First-principles data

formula; case; method; maximum host-atom displacement [Å]; energy cost of distorting the host lattice [eV]
interstitial B in the subsurface of Al-terminated Al3Ti(110); 1.4 B/nm², most stable site at a depth of 2.15–5 Å; rev-vdW-DF2; 0.63; 1.13
saddle-point geometry for O migrating into the stepped Rh(211) surface; oxygen coverage 1.4 nm⁻², connecting the most favorable sites at most 2.15 Å and 2.15–4.3 Å beneath the surface; rev-vdW-DF2; 0.37; 1.88